DFT-r2SCAN predicts that Vac_Co^{0} in CoNi (space group R-3m) (32-atom cell, Ni-rich) has a formation energy of 1.65 eV.

MACE-MPA-0 (machine-learned potential) predicts that Vac_P^{0} (site 2 of 4) in In5GaP4As2 (space group P1) (24-atom cell, from the pure elements) has a formation energy of 1.80 eV.

DFT-PBEsol gives O_i^{0} in In3AlP4 (space group P-4m2) (32-atom cell, from the pure elements) (remark: doubtful) a formation energy of -2.24 eV.

DFT-r2SCAN predicts that a neutral Si vacancy (site 6 of 8) in GeSi15 (space group Amm2) (32-atom cell, Si-rich) has a formation energy of 3.80 eV.

PET-OMat-S (machine-learned potential) predicts that Vac_N^{0} (next to 2 In and 4 Sc) in ScInN2 (space group P4/mmm) (32-atom cell, from the pure elements) has a formation energy of 2.32 eV.

DFT-PBE predicts that Vac_P^{0} in wurtzite GaP (under -1.5% of biaxial strain in the (0001) plane, 36-atom cell, P-rich) has a formation energy of 3.17 eV.

DFT-PBE gives Sc_i^{0} in SrSc2ZrO6 (space group Pmc21) (40-atom cell, from the pure elements) (remark: doubtful: it includes the strain energy of another functional's geometry) a formation energy of 6.31 eV.

DFT-r2SCAN gives Si_C^{0} (site 3 of 3) in SiC (space group C2) (30-atom cell, C-rich) (remark: doubtful: it includes the strain energy of another functional's geometry) a formation energy of -1.07 eV.

MACE-MPA-0 (machine-learned potential) predicts that a neutral O vacancy (next to 2 Cu) in Ba2CuO3 (space group Immm) (30-atom cell, from the pure elements) has a formation energy of 1.92 eV.

DFT-PBEsol predicts that Ge_Si^{0} (next to 3 Ge and 1 Si) in SiGe (space group Cm) (36-atom cell, Ge-rich) has a formation energy of 0.02 eV.

SCAN predicts that O_i^{0} in ScGaN2 (space group R-3m) (28-atom cell, from the pure elements) (remark: doubtful: it includes the strain energy of another functional's geometry) has a formation energy of 0.34 eV.

DFT-r2SCAN gives a neutral O vacancy (4-fold site) in SnSiO4 (space group Cmmm) (24-atom cell, from the pure elements) a formation energy of 4.03 eV.

DFT-PBE gives Cd_Sc^{0} in ScCd3 (space group P63/mmc) (24-atom cell, Cd-rich) (remark: doubtful: it includes the strain energy of another functional's geometry) a formation energy of 0.43 eV.

DFT-r2SCAN gives Va_Ta^{0} in TaVC2 (space group P4/mmm) (32-atom cell, from the pure elements) a formation energy of 4.91 eV.

r2SCAN+D3(BJ) predicts that Ga_Al^{0} (site 2 of 3) in Al3GaO6 (space group R3) (40-atom cell, from the pure elements) (remark: doubtful: it includes the strain energy of another functional's geometry) has a formation energy of 3.07 eV.

DFT (LDA) gives O_i^{0} in fcc La (36-atom cell, from the pure elements) (remark: doubtful: it includes the strain energy of another functional's geometry) a formation energy of -5.85 eV.

DFT (LDA) gives a neutral S-on-Se antisite (next to 1 Hf and 2 Pt) in HfPtS2Se2 (space group Pm) (24-atom cell, from the pure elements) (remark: doubtful: it includes the strain energy of another functional's geometry) a formation energy of -0.30 eV.

r2SCAN+rVV10 predicts that W_Se^{0} (next to 3 Mo) in WMoSe4 (space group P-6m2) (24-atom cell, from the pure elements) (remark: doubtful: it includes the strain energy of another functional's geometry) has a formation energy of 6.23 eV.

PET-OMat-S (machine-learned potential) gives a neutral P vacancy in Al4PAs3 (space group Pmm2) (32-atom cell, from the pure elements) a formation energy of 3.91 eV.

DFT-PBEsol gives Vac_Ga^{0} (site 1 of 3) in In3Ga5As8 (space group Amm2) (32-atom cell, from the pure elements) (remark: doubtful: it includes the strain energy of another functional's geometry) a formation energy of 2.74 eV.

DFT-r2SCAN gives Vac_F^{0} in RbNaF2 (space group R-3m) (28-atom cell, from the pure elements) a formation energy of 6.67 eV.

DFT (LDA) gives a neutral N interstitial in beta-Ge3N4 (space group P63/m) (28-atom cell, Ge-rich) a formation energy of 4.98 eV.

DFT-PBE predicts that O_i^{0} in YBiGa2O6 (space group R3) (30-atom cell, from the pure elements) has a formation energy of 1.52 eV.

SCAN predicts that a neutral S-on-Sn antisite (site 3 of 3) in Sn2S3Se (space group P-1) (24-atom cell, from the pure elements) (remark: doubtful: it includes the strain energy of another functional's geometry) has a formation energy of 3.10 eV.